Simulation summary

formula & space group & system & theory & surface energy γ [J/m^2] \\
\hline
Zr$_2$TiZn$_3$(101) slab & P4/mmm & 9.2 Å thick film & r²SCAN+SOC & 2.08 \\